Calculated properties

ZrTiSi2 (Pmc21), (010) surface, 5.1 Å film / BLYP (remark: doubtful: it includes the strain energy of another functional's geometry) / surface energy 1.73 J/m2
tantalum arsenide (TaAs) (I41md, No. 109), (1 0 0) slab, 3.4 Å film / PBEsol / surface energy 1.92 J/m2
aluminum niobate (AlNbO4) (Pbcn, No. 60), (0 1 0) slab, 11.3 Å film / PBEsol / surface energy 1.15 J/m2
B33 ZrNi (Cmcm, No. 63), (0 1 0) slab, 20.0 Å film / EAM (force field) / surface energy 2.03 J/m2